- lanthanum yttriate (LaYO₃) in R-3: DFT-HSE06 calculated band-gap energy 5.0 eV